- Ru<sub>2</sub>Si, (010) slab, ~8 Å thick, outermost Ru replaced by Pd: HSE calculated energy band gap 0.00 eV
- Na4OI2 (I4/mmm), (100) surface, 11.6 Å film: HSE calculated energy band gap 3.30 eV
- MgCaF<sub>4</sub> (C2/c): HSE calculated energy band gap 9.24 eV
- AuY<sub>5</sub>Te<sub>4</sub> (I4/m), (001) face, film 12.1 angstroms in thickness: HSE calculated energy band gap 0.00 eV
- CoPSe (Pbca): evGW@r²SCAN calculated energy band gap 1.54 eV
- InZn<sub>2</sub>Au<sub>2</sub> (I4/mmm): BEEF-vdW calculated energy band gap 0.00 eV
- Ga<sub>4</sub>BP<sub>5</sub> (R3m), (11-20) face, film 7.4 angstroms in thickness: HSE calculated energy band gap 1.75 eV
- Ni<sub>4</sub>Pd<sub>3</sub>Co<sub>2</sub> (C2/m), (110) face, film 10.2 angstroms in thickness: HSE calculated energy band gap 0.00 eV
- ordered Zr<sub>0.75</sub>Ti<sub>0.25</sub>N (I4/mmm): MGGAC calculated energy band gap 0.00 eV
- Al<sub>5</sub>Ag<sub>2</sub>Ni (R3m), (11-20) face, film 7.1 angstroms in thickness: DFT-LDA calculated energy band gap 0.00 eV
- Sc<sub>4</sub>BBi<sub>2</sub> (I4/mmm), (001) face, film 15.0 angstroms in thickness: r²SCAN+SOC calculated energy band gap 0.00 eV
- tetragonal TaAgO<sub>3</sub>, (100) face, film 5.5 angstroms in thickness: GW (G0W0@r²SCAN) calculated energy band gap 4.61 eV